{"formula": "Co5Ir", "sg": "P-62m", "xc": "r²SCAN+DMFT at 600 K with a fixed double counting, paramagnetic, with an assumed rate for phonons", "dc resistivity ρ at T = 600 K (DMFT) [μΩ cm]": 42}
{"formula": "Co6NiCuB4", "sg": "Pm", "case": "double counting: fixed, bands: r2scan, kelvin: 600", "xc": "r²SCAN+DMFT at 600 K with a fixed double counting, paramagnetic, with an assumed rate for phonons", "remark": "with mostly assumed scattering", "dc resistivity ρ at T = 600 K (DMFT) [μΩ cm]": 81}
{"formula": "HfMn6GaSn5", "sg": "P-6m2", "xc": "r²SCAN+DMFT at 600 K with a fixed double counting, paramagnetic, with an assumed rate for phonons", "dc resistivity ρ at T = 600 K (DMFT) [μΩ cm]": 224, "DMFT Seebeck coefficient at 600 K [μV K⁻¹]": -2}
{"formula": "Zr2Fe", "sg": "I4/mcm", "case": "double counting: fixed, bands: r2scan, kelvin: 600", "xc": "r²SCAN+DMFT at 600 K with a fixed double counting, paramagnetic, with an assumed rate for phonons", "remark": "with mostly assumed scattering", "dc resistivity ρ at T = 600 K (DMFT) [μΩ cm]": 52, "DMFT Seebeck coefficient at 600 K [μV K⁻¹]": 6}
{"formula": "V3Co20B6", "sg": "Fm-3m", "case": "double counting: fixed, bands: r2scan, kelvin: 600", "xc": "r²SCAN+DMFT at 600 K with a fixed double counting, paramagnetic, with an assumed rate for phonons", "dc resistivity ρ at T = 600 K (DMFT) [μΩ cm]": 94}
{"formula": "CoPd2", "sg": "Immm", "xc": "r²SCAN+DMFT at 600 K with a fixed double counting, paramagnetic, with an assumed rate for phonons", "dc resistivity ρ at T = 600 K (DMFT) [μΩ cm]": 65, "DMFT Seebeck coefficient at 600 K [μV K⁻¹]": -13}
{"formula": "AgNi2PdO4", "sg": "C2/m", "case": "double counting: following, bands: r2scan, kelvin: 600", "xc": "r²SCAN+DMFT at 600 K, paramagnetic, with an assumed rate for phonons", "dc resistivity ρ at T = 600 K (DMFT) [μΩ cm]": 123}
{"formula": "Fe4Ga11Ge", "sg": "P2/m", "case": "double counting: fixed, bands: r2scan, kelvin: 600", "xc": "r²SCAN+DMFT at 600 K with a fixed double counting, paramagnetic, with an assumed rate for phonons", "remark": "with mostly assumed scattering", "dc resistivity ρ at T = 600 K (DMFT) [μΩ cm]": 619}
{"formula": "Ta9Fe21Al10", "sg": "P4/mmm", "xc": "r²SCAN+DMFT at 600 K with a fixed double counting, paramagnetic, with an assumed rate for phonons", "dc resistivity ρ at T = 600 K (DMFT) [μΩ cm]": 2365}
{"formula": "Fe2AlGe2", "sg": "P-4c2", "case": "double counting: fixed, bands: r2scan, kelvin: 600", "xc": "r²SCAN+DMFT at 600 K with a fixed double counting, paramagnetic, with an assumed rate for phonons", "dc resistivity ρ at T = 600 K (DMFT) [μΩ cm]": 244}
{"formula": "V2Mn5Co2Al3", "sg": "I-4m2", "case": "double counting: fixed, bands: r2scan, kelvin: 600", "xc": "r²SCAN+DMFT at 600 K with a fixed double counting, paramagnetic, with an assumed rate for phonons", "dc resistivity ρ at T = 600 K (DMFT) [μΩ cm]": 293, "DMFT Seebeck coefficient at 600 K [μV K⁻¹]": 29}
{"formula": "Ho7FeNi8Sb8", "sg": "F-43m", "case": "double counting: fixed, bands: r2scan, kelvin: 600", "xc": "r²SCAN+DMFT at 600 K with a fixed double counting, paramagnetic, with an assumed rate for phonons", "dc resistivity ρ at T = 600 K (DMFT) [μΩ cm]": 1279, "DMFT Seebeck coefficient at 600 K [μV K⁻¹]": 53}